At the r2SCAN+U level, FeReO5 (space group C2/c, No. 15) shows a volume of 16 Å³ per atom. According to r2SCAN, Si2P2Se (space group Cc, No. 9) has a volume of 21 Å³ per atom.